Crystal; System; Theory; Result
perfect crystal of bcc Mo; pulled normal to (111) at 0 K with the lateral lattice held and no shear, in its smallest cell, which allows no slip, tension positive; PBEsol; "normal stress σ at a strain of 32.25% 45.9 GPa; normal stress σ at a strain of 33% 45.8 GPa; normal stress σ at a strain of 36% 45.5 GPa; normal stress σ at a strain of 39% 45.5 GPa"
Σ11 (113)[1-10] symmetric tilt grain boundary in fcc Cu; pulled along its normal at 0 K with the lateral lattice held, 22-site bicrystal 2.5 Å across at its narrowest with boundaries 12 Å apart, 450 eV cutoff, strain counted from the clean bicrystal's length, tension positive; PBEsol; "normal stress σ at a strain of 0% -0.5 GPa; normal stress σ at a strain of 3% 5.8 GPa; normal stress σ at a strain of 6% 10.7 GPa; normal stress σ at a strain of 9% 14.9 GPa; normal stress σ at a strain of 12% 18.3 GPa; normal stress σ at a strain of 15% 20.6 GPa"